Calculated properties

optB88-vdW//rev-vdW-DF2 predicts that HI adsorbed on the Ru(0001) surface with 1.9 preadsorbed Cp ligands per nm² (supercell area of 1.59 nm²) (remark: the same calculation in rev-vdW-DF2 missed its lab check on clean surfaces; an adsorbed state may be short-lived; the clean surface's cell may differ in width) has an adsorption energy difference from the bare surface (positive if weaker) of 0.09 eV.

optB88-vdW//rev-vdW-DF2 gives CH$_{2}$CH$_{2}$I adsorbed on Mo(110) with an O precoverage of 10.7 nm⁻² (supercell area of 1.12 nm²) (remark: the same calculation in rev-vdW-DF2 missed its lab check on clean surfaces; the layer rearranges into a higher form than its reference, and a lower one may exist; an adsorbed state may be short-lived; the layer has a lower arrangement that the search missed) an adsorption energy difference from the bare surface (positive if weaker) of -0.04 eV.